Simulation summary

Task: estimate the PBE result for SrV2C2 in P4mm (spins alternating (110) planes).
Answer: crystal density 4.192 g/cc and average distance from each atom to its closest neighbor 2.118 Å

Q: What does r2SCAN give for tetragonal YSc2As3 in P4/mmm, #123?
A: The enthalpy of formation is -1.65 eV per atom.